DFT results

r2SCAN+rVV10 predicts that BaZrSe3 (Cmcm) has an energy of formation of -1.93 eV/atom. r2SCANh predicts that CdPdO₂ (Pmna, #53) has an energy of formation of -0.88 eV/atom. r2SCAN+rVV10 predicts that Ni₂NbTe₂ (Pnma, #62) has an energy of formation of -0.40 eV/atom. PBE predicts that FeCl₂ (ferrous chloride) (R-3, #148) has an energy of formation of -0.59 eV/atom. When FeCl2 (lawrencite, R-3m) is measured, the formation enthalpy is -341.7 kJ/mol (298.15 K). r²SCAN gives NbCrB₄ (Cmmm, #65) an energy of formation of -0.46 eV/atom. r²SCAN predicts that BaCu₂GeS₄ (I-42m, #121) has an energy of formation of -0.91 eV/atom. HSE06 predicts that Rb₂TeO₃ (rubidium tellurite) (P-3m1, #164) has an energy of formation of -1.45 eV/atom. r²SCAN predicts that Na₂AgTl (Cmcm, #63) has an energy of formation of -0.06 eV/atom. PBE predicts that TaNb₂B₂ (P4/mbm, #127) has an energy of formation of -0.67 eV/atom. r2SCAN+rVV10 predicts that PbSnS2 (Pmc21) has an energy of formation of -0.60 eV/atom. HSE06 gives NaLiP2O6 (C222) an energy of formation of -2.28 eV/atom. PBE gives NaLi₂As (P6₃/mmc, #194) an energy of formation of -0.54 eV/atom. r2SCANh gives tetragonal strontium hafnate an energy of formation of -3.66 eV/atom. In experiments on SrHfO3 (Pnma), the formation enthalpy is -426.26 kcal/mol (298 K). r²SCAN gives Pb₅CuF₁₂ (Amm2, #38) an energy of formation of -2.43 eV/atom. r2SCAN+rVV10 gives BaPbP2S6 (P21) an energy of formation of -0.97 eV/atom. r²SCAN predicts that ordered CdTe₀.₅Se₀.₅ (I-42d, #122) has an energy of formation of -0.66 eV/atom. PBE predicts that K₄ZrSe₄ (P-42₁c, #114) (no spin) has an energy of formation of -1.30 eV/atom. r²SCAN predicts that ordered Ba₀.₅Ca₀.₅MnAs₂ (Pmn2₁, #31) has an energy of formation of -0.93 eV/atom. HSE06 gives LiBO₂ (lithium metaborate) (P-4m2, #115) an energy of formation of -2.32 eV/atom. Measurements on LiBO2 (P21/c) find a formation enthalpy of -246.7 kcal/mol (298 K). PBE gives NaBaSbO₃ (P6₃, #173) an energy of formation of -1.86 eV/atom. PBE predicts that Li3PSe4 (Pmn21) has an energy of formation of -0.78 eV/atom. r²SCAN predicts that HfZrIr2Sn2 (P-6) has an energy of formation of -0.81 eV/atom. r2SCAN+U gives VOBr (R-3m) an energy of formation of -1.82 eV/atom. r²SCAN gives Na₂Ni₂O₄I (Cm, #8) an energy of formation of -1.28 eV/atom. HSE06 gives CaBiO₂(NO₂) (Cm, #8) an energy of formation of -1.36 eV/atom. r²SCAN gives LiMn₃S₄ (I-42m, #121) an energy of formation of -1.08 eV/atom. PBE predicts that orthorhombic ZnGeN2 (Pna21) has an energy of formation of -0.16 eV/atom. r²SCAN predicts that Ca₂MnAs₂ (P4₂/mcm, #132) has an energy of formation of -1.12 eV/atom. r²SCAN gives NaMn₃Fe₂S₆ (C2, #5) an energy of formation of -0.93 eV/atom. r2SCAN+rVV10 predicts that Li₂SrTe₂ (P-3m1, #164) has an energy of formation of -1.52 eV/atom. r²SCAN gives KSbN₂ (R-3m, #166) an energy of formation of 0.10 eV/atom. r2SCAN+rVV10 predicts that Be₂HCl₃ (P-31m, #162) has an energy of formation of -1.28 eV/atom.